Calculated properties

| Formula | Case | Functional | Remark | Reaction enthalpy at 298 K [eV] |
|---|---|---|---|---|
| the reaction 5 MoCl5(g) + 37/4 SiH2Cl2(g) → Mo5Si3(s) + 25/4 SiCl4(g) + 37/2 HCl(g) | - | ωB97M(2) with measured sublimation enthalpies and rev-vdW-DF2's formation energy of the solid | the same calculation in ωB97M-V missed its lab check | -12.04 |
| reaction 5 AlH3(N(CH3)3)(g) + 2 NiCp(NO)(g) → Ni2Al3(s) + 2 AlCp(g) + 5 N(CH3)3(g) + 5/2 H2(g) + 2 NH3(g) + 2 H2O(g) | - | CCSD(T) with measured sublimation enthalpies and rev-vdW-DF2's formation energy of the solid | - | -7.32 |
| Mo(CO)6(g) + 2 SiH3N(CH3)2(g) → MoSi2(s) + 2 CH3NCH2(g) + 6 CO(g) + 4 H2(g) | - | ωB97M(2) with measured sublimation enthalpies and rev-vdW-DF2's formation energy of the solid | the same calculation in ωB97M-V missed its lab check | 4.09 |
| reaction 2 MoO2F2(g) + 3/2 CH3CH2I(g) → Mo(s) + MoOF4(g) + 3 CO(g) + 3 H2(g) + 3/2 HI(g) | - | ωB97M-V with measured sublimation enthalpies | this method missed its lab check | 2.90 |
| the reaction RhF6(g) + 2 Al(CH3)2Cl(g) + 3 H2(g) → RhAl(s) + Al(CH3)Cl2(g) + 3 CH3(g) + 6 HF(g) | - | ωB97M(2) with measured sublimation enthalpies and rev-vdW-DF2's formation energy of the solid | the same calculation in ωB97M-V missed its lab check | -6.41 |
| the reaction 5/2 Al(C2H5)3(g) + 1/2 [RuF5]2(g) → Ru(s) + 5/2 Al(C2H5)2F(g) + 5/2 C2H4(g) + 5/2 HF(g) | - | ωB97M(2) with measured sublimation enthalpies | the same calculation in ωB97M-V missed its lab check | -6.02 |
| reaction Pt(CH3)2(cod)(g) + 10 N2H4(g) → Pt(s) + 10 HCN(g) + 9 H2(g) + 10 NH3(g) | cod: 1,5-cyclooctadiene | ωB97M-V with measured sublimation enthalpies | this method missed its lab check | -1.15 |
| reaction TiCpCl3(g) + 1/2 H2(g) + 7/2 SiH4(g) → TiSi2(s) + 3/2 SiCl2(g) + 5 CH4(g) | - | CCSD(T) with measured sublimation enthalpies and rev-vdW-DF2's formation energy of the solid | - | -3.05 |
| reaction Ir(hfac)(CO)2(g) + 8 O3(g) + 5/2 H2(g) → Ir(s) + 5 CO2(g) + 2 CO(g) + 8 O2(g) + 6 HF(g) | hfac: hexafluoroacetylacetonate | ωB97M-V with measured sublimation enthalpies | this method missed its lab check | -34.65 |
| reaction Cu(acac)2(g) + 4 Al(C2H5)3(g) → CuAl2(s) + 2 Al(C2H5)2(acac)(g) + 8 C2H4(g) + 4 H2(g) | acac: acetylacetonate | ωB97M(2) with measured sublimation enthalpies and rev-vdW-DF2's formation energy of the solid | the same calculation in ωB97M-V missed its lab check | 0.89 |
| reaction 1/2 [ScBr3]2(g) + 5/2 SiH3CH3(g) → ScSi(s) + 3/2 SiBr2(g) + 5/2 H2(g) + 5/2 CH4(g) | - | CCSD(T) with measured sublimation enthalpies and rev-vdW-DF2's formation energy of the solid | - | 2.94 |
| reaction NiCp(NO)(g) + 2 Al(CH3)3(g) + H2(g) → NiAl(s) + AlCp(g) + CO(g) + 1/2 N2(g) + 5 CH4(g) | - | ωB97M(2) with measured sublimation enthalpies and rev-vdW-DF2's formation energy of the solid | the same calculation in ωB97M-V missed its lab check | -4.17 |
| reaction consuming 5 TiCl4(g) and 13 SiH3CH3(g) and releasing 10 SiCl2(g), 13 H2(g) and 13 CH4(g) per Ti5Si3(s) formed | - | ωB97M-V with measured sublimation enthalpies and rev-vdW-DF2's formation energy of the solid | this method missed its lab check | 7.83 |
| reaction 1/2 [RhCl(CO)2]2(g) + 1/6 B2H6(g) → Rh(s) + 1/3 BCl3(g) + 2 CO(g) + 1/2 H2(g) | - | ωB97M-V with measured sublimation enthalpies | this method missed its lab check | 0.09 |
| the reaction Ni(EtCp)2(g) + 1/3 Si3H8(g) → NiSi(s) + 2 cyclo[C(CHCH3)CHCHCHCH](g) + 7/3 H2(g) | - | ωB97M(2) with measured sublimation enthalpies and rev-vdW-DF2's formation energy of the solid | the same calculation in ωB97M-V missed its lab check | 1.17 |
| reaction Ni(Me-amd)2(g) + Si2H6(g) → NiSi2(s) + 2 CH3NC(CH3)NCH2(g) + 4 H2(g) | Me-amd: N,N'-dimethylacetamidinate | ωB97M-V with measured sublimation enthalpies and rev-vdW-DF2's formation energy of the solid | this method missed its lab check | -0.18 |
| the reaction Ni(tmeda)Cl2(g) + CH3CH(CH3)OH(g) → Ni(s) + tmeda(g) + CH3C(CH3)O(g) + 2 HCl(g) | tmeda: tetramethylethylenediamine | ωB97M(2) with measured sublimation enthalpies | the same calculation in ωB97M-V missed its lab check | 2.06 |
| the reaction 3 Mo(N(CH3)2)4(g) + SiHCl3(g) → Mo3Si(s) + 12 CH3NCH2(g) + 5 H2(g) + 3 HCl(g) | - | ωB97M(2) with measured sublimation enthalpies and rev-vdW-DF2's formation energy of the solid | the same calculation in ωB97M-V missed its lab check | 7.93 |
| reaction WO2Cl2(g) + 3/11 chd(g) → W(s) + 3/11 CO2(g) + 15/11 CO(g) + 2 HCl(g) + 1/11 H2O(g) | chd: 1,3-cyclohexadiene | CCSD(T) with measured sublimation enthalpies | - | 2.24 |
| reaction 1/2 [Cu(iPr-amd)]2(g) → Cu(s) + 1/2 HiPr-amd(g) + 1/2 CH3CH(CH3)NC(CH3)NC(CH3)CH3(g) | HiPr-amd: N,N'-diisopropylacetamidine, iPr-amd: N,N'-diisopropylacetamidinate | ωB97M(2) with measured sublimation enthalpies | the same calculation in ωB97M-V missed its lab check | 0.32 |
| net deposition reaction 5 Ti(N(CH3)2)4(gas) + 4 SiHCl3(gas) = Ti5Si4(solid) + 20 CH3NCH2(gas) + 6 H2(gas) + 12 HCl(gas) | - | CCSD(T) with measured sublimation enthalpies and rev-vdW-DF2's formation energy of the solid | - | 31.08 |
| reaction Ru(dmbd)(CO)3(g) + 6 AlH3(N(CH3)3)(g) → RuAl6(s) + 6 N(CH3)3(g) + 2 CH3CHCH2(g) + 3 CO(g) + 8 H2(g) | dmbd: 2,3-dimethylbutadiene | ωB97M(2) with measured sublimation enthalpies and rev-vdW-DF2's formation energy of the solid | the same calculation in ωB97M-V missed its lab check | 1.05 |
| reaction Ru(chd)(CO)3(g) + Al(CH3)3(g) → RuAl(s) + C6H6(g) + 1/4 C2H4(g) + 3 CO(g) + 5/2 CH4(g) | chd: 1,3-cyclohexadiene | CCSD(T) with measured sublimation enthalpies and rev-vdW-DF2's formation energy of the solid | - | -0.90 |
| reaction 1/2 [ScCl3]2(g) + 12 Al(CH3)2Cl(g) → Al3Sc(s) + 6 Al(CH3)Cl2(g) + 3 AlCl(g) + 18 CH3(g) | - | ωB97M-V with measured sublimation enthalpies and rev-vdW-DF2's formation energy of the solid | this method missed its lab check | 37.08 |